DFT results

Task: estimate the DFT-r2SCAN result for NaBiTi2O6 [Pmc21].
Answer: magnetic moment per atom 0.00 μ_B/atom

Q: What does DFT-r2SCAN give for the (10-12) surface of Sc2Mg3Si3 [P63/mcm]?
A: The work function is 4.09 eV.

Task: estimate the the study of doping limits (r²SCAN, against HSE06's band edges) result for Ag1 Al1 Cd1 Mg1 Te4 [#82].
Answer: p-type doping limit relative to the valence band maximum 0.51 eV, CBM energy minus n-type Fermi-level pinning energy 0.56 eV and lower of the n-type and p-type doping limits 0.51 eV

Q: What does DFT-r2SCAN give for the (001) surface of Ga3 Li1 Ni4 O16 Rh4 [#115] (slab: large)?
A: The E<sub>ads</sub> of OH (r2SCAN) is -0.08 eV, the E<sub>ads</sub> of OOH (r2SCAN) is 2.71 eV and the r2SCAN adsorption energy difference (OH minus OOH) is -2.8 eV.

Task: estimate the DFT-r2SCAN result for ordered Mg<sub>0.5</sub>Zn<sub>0.5</sub>Al<sub>2</sub>As<sub>2</sub>Te [#31].
Answer: shear modulus μ 32 GPa and Young's modulus 81 GPa

Task: estimate the r²SCAN+rVV10 result for Be2SnSiAs4 [C2].
Answer: compression modulus 77 GPa

Task: estimate the DFT-r2SCAN result for the (001) surface of Nb<sub>6</sub>O<sub>13</sub> (niobium oxide) [#12].
Answer: work function 2.52 eV

Task: estimate the DFT-HSE06 result for CuBO2 [Fddd].
Answer: computed VBM–CBM gap 3.48 eV

Task: estimate the HSE06 with spin-orbit coupling where it matters, at 300 K result for CdZn4Be3Se8 [Cmm2] (carriers: holes).
Answer: HSE06 hole DOS mass 0.52 mₑ

Q: What does DFT-r2SCAN give for MnAuHg [P4/nmm]?
A: The largest atom-resolved magnetic moment is 4.29 μ_B, the μ_0M_s is 0.95 T, the absolute value of the spin polarization at E<sub>F</sub> is 1 % and the lowest energy among non-FM spin configurations, referenced to FM is 18 meV per magnetic atom.

Q: What does DFT-r2SCAN give for RuNbO<sub>4</sub> (ruthenium niobium oxide) [#109]?
A: The equilibrium crystal shape (ECS) elongation is 1.31, the flatness of the equilibrium crystal shape is 1, the Wulff area ratio A<sub>hkl</sub>/A<sub>total</sub> for the dominant form is 54 %, the surface energy weighted by Wulff facet area fractions is 1.26 J/m^2, the E<sub>form</sub> (5 nm NP) is -1.996 eV atom⁻¹ and the Wulff crystal sphericity is 0.89.

Task: estimate the DFT-r2SCAN result for TaCo [Pm-3m].
Answer: largest atom-resolved magnetic moment 1.69 μ_B, μ_0M_s 0.74 T, absolute value of the spin polarization at E<sub>F</sub> 32 % and lowest energy among non-FM spin configurations, referenced to FM 48 meV per magnetic atom